4H-SiC, interstitial H atom neighboring vanadium on the Si site, 4H host, defect with charge 0 and Cs point-group symmetry; r2SCAN meta-GGA; hydrogen–carbon bond distance in the defect center: 1.110 Å; total magnetic moment (spin contribution): 2 Bohr magnetons